First-principles data

1. gas-phase reaction Al(N(CH3)2)2F → Al(N(CH3)2)(CH3N)F + CH3: RPBE//PBE0-D3(BJ) (remark: not checked against measurements) reaction enthalpy at 298 K 315.1 kJ/mol
2. gas-phase reaction RhH(PF3)4 → RhH(PF3)3 + PF3: rev-vdW-DF2//PBE0-D3(BJ) (remark: not checked against measurements) reaction enthalpy at 298 K 115.0 kJ/mol
3. the gas-phase reaction CHCCHCHCHO → CHCHCCH + HCO: ωB97M-V//PBE0-D3(BJ) (remark: not checked against measurements) reaction enthalpy at 298 K 413.6 kJ/mol
4. gas-phase reaction Nb(NtBu)H(NEt2)2 → Nb(NtBu)(NEt2) + HNEt2: PBE0-D3(BJ) (remark: not checked against measurements; a ground state's spin is unsure) reaction enthalpy at 298 K 295.2 kJ/mol, reaction entropy at 298 K and 1 bar 211 J/(mol K)
5. the gas-phase reaction WF6 + Si(OH)(CH3)(OSiH3)2 → W(OSi(CH3)(OSiH3)2)F5 + HF, second reactant: a molecular model of a silanol beside a methyl; surface modeled: a low-k organosilicate: r2SCAN-D4//ωB97X-D3(BJ) (remark: not checked against measurements) reaction enthalpy at 298 K -13.2 kJ/mol
6. the gas-phase reaction BH2OCH(CH2N(CH3)2)(CH3) → BH2OCHCH2N(CH3)2 + CH3: rev-vdW-DF2//PBE0-D3(BJ) (remark: not checked against measurements) reaction enthalpy at 298 K 332.8 kJ/mol
7. gas-phase reaction Si(CH3)3(OCH3) + cyclo[CH2SiH2CH2SiH2] → Si(CH3)3(CH2SiH2CH2SiH2OCH3), second reactant: a molecular model of a carbosilane ring of two Si; surface modeled: a low-k organosilicate: PBE0-D3(BJ)//ωB97X-D3(BJ) (remark: not checked against measurements) reaction enthalpy at 298 K -86.2 kJ/mol
8. gas-phase reaction POCl3 + HF → POFCl2 + HCl: ωB97M(2)//PBE0-D3(BJ) reaction enthalpy at 298 K -51.9 kJ/mol
9. gas-phase reaction MoOCl3 + NH3 → MoOCl2(NH2) + HCl: ωB97M-V//PBE0-D3(BJ) (remark: not checked against measurements) reaction enthalpy at 298 K 33.2 kJ/mol, Gibbs energy of reaction at 298 K and 1 bar 36 kJ/mol, Gibbs energy of reaction at 500 K and 1 bar 36 kJ/mol, Gibbs energy of reaction at 700 K and 1 bar 36 kJ/mol
10. gas-phase reaction WHF3 → WF2 + HF: PBE0-D3(BJ) (remark: not checked against measurements; spin-orbit coupling is treated only roughly; a ground state's spin is unsure) reaction enthalpy at 298 K 260.1 kJ/mol, reaction entropy at 298 K and 1 bar 106 J/(mol K)
11. the gas-phase reaction ZnI2 + H2S → ZnI(SH) + HI: ωB97M-V//PBE0-D3(BJ) (remark: not checked against measurements) reaction enthalpy at 298 K 55.3 kJ/mol, Gibbs energy of reaction at 298 K and 1 bar 51 kJ/mol, Gibbs energy of reaction at 500 K and 1 bar 48 kJ/mol, Gibbs energy of reaction at 700 K and 1 bar 44 kJ/mol
12. gas-phase silylation reaction GeH4 + SiH4 → GeH3SiH3 + H2: r2SCAN-D4//ωB97X-D3(BJ) (remark: not checked against measurements) reaction enthalpy at 298 K -6.2 kJ/mol
13. gas-phase reaction SiH(CH3)3 → Si(CH3)3 + H: RPBE//PBE0-D3(BJ) (remark: not checked against measurements) reaction enthalpy at 298 K 360.3 kJ/mol
14. the gas-phase protolysis SiH(CH3)3 + N2H4 → SiH(CH3)2(NHNH2) + CH4: CCSD(T)//ωB97X-D3(BJ) reaction enthalpy at 298 K -59.1 kJ/mol
15. formation of Ti(SiF3)F3 from TiF4 and SiF2 via gas-phase insertion: CCSD(T)//ωB97X-D3(BJ) (remark: the same calculation in ωB97M-V missed its lab check on transition metals' reaction enthalpies) reaction enthalpy at 298 K -81.0 kJ/mol
16. gas-phase silylation reaction VOCl3 + SiH4 → VO(SiH3)Cl2 + HCl: PBE0-D3(BJ)//ωB97X-D3(BJ) (remark: not checked against measurements; a species has a lower, rearranged form) reaction enthalpy at 298 K 98.4 kJ/mol
17. gas-phase reaction CrO2Cl2 + NH3 → CrO2Cl(NH2) + HCl: ωB97M-V//PBE0-D3(BJ) (remark: not checked against measurements) reaction enthalpy at 298 K 17.1 kJ/mol, Gibbs energy of reaction at 298 K and 1 bar 18 kJ/mol, Gibbs energy of reaction at 500 K and 1 bar 17 kJ/mol, Gibbs energy of reaction at 700 K and 1 bar 16 kJ/mol
18. gas-phase reaction Rh(acac)(chd) + H2 → RhH(chd) + Hacac, acac: acetylacetonato, chd: 1,3-cyclohexadiene: CCSD(T)//PBE0-D3(BJ) (remark: not checked against measurements) reaction enthalpy at 298 K 184.7 kJ/mol
19. the gas-phase reaction MoCl4 + SiH4 → MoHCl3 + SiH3Cl: PBE0-D3(BJ) (remark: not checked against measurements) reaction enthalpy at 298 K 24.1 kJ/mol, reaction entropy at 298 K and 1 bar 28 J/(mol K)
20. gas-phase reaction Al(CH3CH(CH3)O)(CH3)2 + cyclo[CH2SiH2CH2SiH2] → Al(CH2SiH2CH2SiH2OCH(CH3)2)(CH3)2, second reactant: a molecular model of a carbosilane ring of two Si; surface modeled: a low-k organosilicate: ωB97M-V//ωB97X-D3(BJ) (remark: not checked against measurements; the new group bends back onto the metal, which a surface may not allow; the bond is only partly broken in the product) reaction enthalpy at 298 K -129.3 kJ/mol, Gibbs energy of reaction at 100 °C and 1 bar -51.9 kJ/mol, Gibbs energy of reaction at 200 °C and 1 bar -31.9 kJ/mol, Gibbs energy of reaction at 300 °C and 1 bar -12.2 kJ/mol, Gibbs energy of reaction at 400 °C and 1 bar 7.2 kJ/mol
21. the gas-phase ligand exchange Pt(acac)2 + SiH2Cl2 → Pt(acac)Cl + SiH2ClOC(CH3)(CHC(CH3)(O)), acac: acetylacetonate: PW6B95-D3(BJ)//ωB97X-D3(BJ) (remark: not checked against measurements) reaction enthalpy at 298 K 121.9 kJ/mol
22. gas-phase reaction MoOF3 + H2 → Mo(O)HF2 + HF: PBE0-D3(BJ) (remark: not checked against measurements) reaction enthalpy at 298 K 61.9 kJ/mol, reaction entropy at 298 K and 1 bar 15 J/(mol K)
23. gas-phase oxidative addition Mo(CH2CHCH2)Cp(CO) + NH3 → MoH(CH2CHCH2)(NH2)Cp(CO): ωB97M-V//ωB97X-D3(BJ) (remark: this method missed its lab check on transition metals' reaction enthalpies) reaction enthalpy at 298 K 6.1 kJ/mol, Gibbs energy of reaction at 100 °C and 1 bar 65.1 kJ/mol, Gibbs energy of reaction at 200 °C and 1 bar 80.7 kJ/mol, Gibbs energy of reaction at 300 °C and 1 bar 96.0 kJ/mol, Gibbs energy of reaction at 400 °C and 1 bar 111.1 kJ/mol
24. homogeneous gas-phase protolytic reaction between Rh(CH2CHCH2)(CO)2 and CH3OH producing Rh(CH3O)(CO)2 and CH3CHCH2: r2SCAN-D4//ωB97X-D3(BJ) (remark: the same calculation in ωB97M-V missed its lab check on transition metals' reaction enthalpies) reaction enthalpy at 298 K 94.3 kJ/mol